Computed values

formula, space group, case, functional, result
AlZn2BaGe, Fmm2, -, DFT (PBEsol), density of states within about 0.4 eV of the Fermi level 0.325 states/eV per atom
ZnAgY, P-6m2, in the unit cell of YAgAl, HSEsol+SOC, density of states within about 0.4 eV of the Fermi level 0.576 states/eV per atom
Ti4SiGe3, Cm, -, DFT-LDA, density of states within about 0.4 eV of the Fermi level 0.474 states/eV per atom; energy of mixing from TiSi and TiGe in the Cmcm structure 6.517 meV/atom
Si6GeCSn4, C2, +2.4% biaxial strain in the (001) plane, optB88-vdW, density of states within about 0.4 eV of the Fermi level 0.151 states/eV per atom